DFT results

Calculations on PrOs2P2 in P3221 with r2SCAN yield a volumetric mass density of 10.68 g/cm^3, an energy relative to the most stable decomposition products of 22 meV per atom and a DOS at the Fermi level of 0.41 per eV per atom.

Calculations on Ca3La2YAg3F18 in P3 with PBE0 yield a volumetric mass density of 5.19 g/cm^3 and an energy relative to the most stable decomposition products of 7 meV per atom.